Simulation summary

Hg$_2$Zn$_5$S$_6$Te [R3m], substitutional Bi on the S site (site 2 of 6), 1 in every 18 substituted
functional: GGA-PBEsol
remark: doubtful
net spin magnetization integrated over the cell: 0.472 μB
maximum site-projected spin moment: 0.102 μB

Hg$_2$ZnSTe$_2$ [I$\bar{4}$m2], substitutional Sb on the S site, 1 in every 5 substituted
functional: GGA-PBEsol
remark: doubtful
net spin magnetization integrated over the cell: 0.487 μB
maximum site-projected spin moment: 0.080 μB

Tl$_3$TeO$_3$F$_3$ [R3], substitutional Cd on the Tl site (next to 3 F and 3 O), 1 in every 9 substituted
functional: LDA
net spin magnetization integrated over the cell: 0.999 μB
maximum site-projected spin moment: 0.176 μB

half-Heusler TiPtGe [F$\bar{4}$3m], substitutional Mo on the Ti site, 1 in every 8 substituted
functional: PBEsol+SOC
remark: doubtful: the moment doesn't fit the electron count, so bands are partly filled on this k-mesh
net spin magnetization integrated over the cell: 1.768 μB
maximum site-projected spin moment: 1.081 μB
maximum absolute site-resolved orbital moment m$_{orb}$: 0.004 μB

MnB$_2$TiO$_6$ [R$\bar{3}$], neutral vacancy on the Ti sublattice, 40 atoms per supercell
functional: r²SCAN
net spin magnetization integrated over the cell: 16 μB
maximum site-projected spin moment: 3.761 μB

Ca$_3$MnN$_3$ [Cmcm], neutral vacancy on the N sublattice (6-fold site), 56 atoms per supercell
functional: GGA-PBEsol
remark: doubtful: the moment doesn't fit the electron count, so bands are partly filled on this k-mesh
net spin magnetization integrated over the cell: 1.201 μB
maximum site-projected spin moment: 1.388 μB

cation-ordered rocksalt Li$_3$NbO$_4$, substitutional Zn on the Li site, 1 in every 12 substituted
functional: r2SCAN+D3(BJ)
net spin magnetization integrated over the cell: 1 μB
maximum site-projected spin moment: 0.326 μB

GeS$_2$ [P4$_2$/nmc], substitutional Re on the Ge site, 1 in every 8 substituted
functional: r2SCAN+D3(BJ)
remark: doubtful: the moment doesn't fit the electron count, so bands are partly filled on this k-mesh
net spin magnetization integrated over the cell: 0.852 μB
maximum site-projected spin moment: 0.413 μB

double perovskite NaLa$_2$RuO$_6$, substitutional Li on the Na site, 1 in every 4 substituted
functional: r2SCAN+D3(BJ)-ATM
remark: not the ground state
net spin magnetization integrated over the cell: 12 μB
maximum site-projected spin moment: 1.754 μB

akimotoite (MgSiO$_3$), substitutional Fe on the Mg site, 1 in every 8 substituted
functional: r²SCAN
net spin magnetization integrated over the cell: 4 μB
maximum site-projected spin moment: 3.473 μB

MnTe [I$\bar{4}$m2], substitutional Bi on the Te site, 1 in every 16 substituted
functional: vdW-DF-C09
remark: doubtful
net spin magnetization integrated over the cell: 0.230 μB
maximum site-projected spin moment: 4.134 μB

Rb$_2$VAs$_2$ [Ibam], substitutional Ta on the vanadium site, 1 in every 6 substituted
functional: HISS
net spin magnetization integrated over the cell: 6 μB

chalcopyrite MgSiAs$_2$ [I$\bar{4}$2d], substitutional Sn on the As site, doped with 5% tin
functional: GGA-PBEsol
net spin magnetization integrated over the cell: 1 μB
maximum site-projected spin moment: 0.176 μB

zincblende CdS [F$\bar{4}$3m], substitutional Si on the S site, 1 in every 16 substituted
functional: OFR2
net spin magnetization integrated over the cell: 2 μB
maximum site-projected spin moment: 0.361 μB

Ca$_7$Mg$_2$N$_6$ [C2/m], substitutional S on the N site (5-fold site), 1 in every 12 substituted
functional: LDA
remark: doubtful
net spin magnetization integrated over the cell: 0.000 μB
maximum site-projected spin moment: 0.000 μB

La3AgSnS7 [P63], substitutional As impurity at the S site (site 3 of 3), substituted fraction x = 1/28
functional: GGA-PBEsol
net spin magnetization integrated over the cell: 1 μB
maximum site-projected spin moment: 0.301 μB

InCrO3 [R-3], neutral H interstitial, 40-atom cell
functional: GGA-PBEsol
remark: doubtful: the moment doesn't fit the electron count, so bands are partly filled on this k-mesh
net spin magnetization integrated over the cell: 23.53 μB
maximum site-projected spin moment: 2.485 μB

BaPbTi$_2$O$_6$ [Amm2], substitutional In on the Pb site, 1 in every 4 substituted
functional: r²SCAN
net spin magnetization integrated over the cell: 1 μB
maximum site-projected spin moment: 0.248 μB

tetragonal AgInS$_2$, substitutional Nb on the Ag site, 1 in every 8 substituted
functional: GGA-PBEsol
remark: doubtful: the moment doesn't fit the electron count, so bands are partly filled on this k-mesh
net spin magnetization integrated over the cell: 0.815 μB
maximum site-projected spin moment: 0.456 μB

Ga$_4$B$_3$P$_7$ [Cm], neutral vacancy on the P sublattice (site 2 of 7), 42 atoms per supercell
functional: LDA
remark: doubtful: the moment doesn't fit the electron count, so bands are partly filled on this k-mesh
net spin magnetization integrated over the cell: 0.643 μB
maximum site-projected spin moment: 0.056 μB

Ca$_3$SiO [Imma], substitutional Ti on the Ca site (11-fold site), doped with 8.33% titanium
functional: GGA-PBEsol
remark: doubtful: the moment doesn't fit the electron count, so bands are partly filled on this k-mesh
net spin magnetization integrated over the cell: 1.667 μB
maximum site-projected spin moment: 0.814 μB

CuSiO3 [Pmma], Sn substituting for Si, 1 in 6
functional: r²SCAN
remark: not the ground state
net spin magnetization integrated over the cell: 6 μB
maximum site-projected spin moment: 0.719 μB

YScN$_2$ [Pmm2], substitutional C on the N site (site 6 of 8), 1 in every 16 substituted
functional: GGA-PBEsol
remark: doubtful
net spin magnetization integrated over the cell: 0.376 μB
maximum site-projected spin moment: 0.149 μB

KYIn$_2$Cl$_6$ [R3], substitutional Ti on the Y site, 1 in every 4 substituted
functional: MS1
net spin magnetization integrated over the cell: 0.994 μB
maximum site-projected spin moment: 0.926 μB